Ca2AcPI4 (space group P3m1) by r2SCAN → net moment 0.00 μB per atom
SnGe4 (space group I41/a) by r2SCAN+rVV10 → net moment 0.00 μB per atom